First-principles data

Formula  Space group  Method  Absorption of a small sphere in water (400 to 700 nm) [μm²/μm³]  Absorption of a small sphere in water (700 to 1350 nm) [μm²/μm³]
SrRhBi3  No. 31  r2SCAN+rVV10  15  5.7